First-principles data

formula & space group & system & theory & ħω_p (Drude) [eV] \\
\hline
Ba$_3$Rh$_2$In$_2$ & C2/m & - & r2SCAN+rVV10, from the optical spectrum & 2.32 \\
orthorhombic WB & - & - & r2SCAN, from the optical spectrum & 7.45 \\
Y$_2$Au & Pnma & - & r2SCAN, from the optical spectrum & 2.49 \\
MgAl$_2$Ge$_2$ & P$\bar{3}$m1 & - & r2SCAN, from the optical spectrum & 1.51 \\
Ho2SBr2 & R-3m & - & r2SCAN, from the optical spectrum & 2.66 \\
Nb6RhPd & Pm-3 & - & r2SCAN, from the optical spectrum & 2.90 \\
Ca2RuGe2 & C2/m & - & r2SCAN+rVV10, from the optical spectrum & 2.63 \\
Hf$_3$TaN$_2$ & Cmcm & - & r2SCAN, from the optical spectrum & 4.25 \\
NdRh2Al10 & Cmcm & - & r2SCAN, from the optical spectrum & 2.74 \\
K$_2$AuGa & R3m & - & r2SCAN, from the optical spectrum & 4.75 \\
SrIrIn4 & Pmma & - & r2SCAN, from the optical spectrum & 3.43 \\
Sc$_3$SbSe$_2$ & C2/c & wavelength: 633, thickness: 10 & PBEsol, from the optical spectrum & 3.83 \\
Y$_2$AuSn & Amm2 & - & r2SCAN, from the optical spectrum & 2.84 \\
Ni$_2$ZnSi$_2$ & P$\bar{3}$m1 & - & r2SCAN, from the optical spectrum & 5.20 \\
Y$_3$Ni$_4$B$_4$C$_3$ & I4/mmm & - & r2SCAN, from the optical spectrum & 3.22 \\
MgZr2N3 & Pnma & - & r2SCAN, from the optical spectrum & 4.72 \\
MgNbPd$_6$ & Fm$\bar{3}$m & - & r2SCAN, from the optical spectrum & 4.06 \\
Nd$_3$ZnO & Cmcm & - & r2SCAN, from the optical spectrum & 2.75 \\
La3RhSn & Pnma & wavelength: 633, thickness: 10 & r2SCAN, from the optical spectrum & 1.92 \\
NbRhGe & Pnma & - & r2SCAN, from the optical spectrum & 1.63 \\
Th$_2$IrBr$_2$ & R$\bar{3}$m & - & r2SCAN, from the optical spectrum & 2.42 \\
Nd6Zn5 & I4/mmm & - & r2SCAN, from the optical spectrum & 3.17 \\
ZnIn$_5$O$_8$ & F$\bar{4}$3m & - & r2SCAN, from the optical spectrum & 3.04 \\
Ba$_2$PdGa & R3m & - & r2SCAN, from the optical spectrum & 3.07 \\